Calculated properties

Crystal & Symmetry & Theory & Result \\
\hline
Ta4FeSi & P4/mcc & r²SCAN & states at Fermi level with spin-orbit coupling 0.68 per eV per atom; cohesive energy with spin-orbit coupling 6.87 eV/atom \\
Ca2NiPtN & P4/mmm & r²SCAN & states at Fermi level with spin-orbit coupling 0.07 per eV per atom; cohesive energy with spin-orbit coupling 4.50 eV/atom \\
monoclinic SnAu₆Ge₂ & C2/m, no. 12 & r²SCAN & states at Fermi level with spin-orbit coupling 0.33 per eV per atom \\
hexagonal Zn₆ZrHf₂ & P6/mmm, no. 191 & r²SCAN & states at Fermi level with spin-orbit coupling 0.61 per eV per atom; cohesive energy with spin-orbit coupling 3.24 eV/atom \\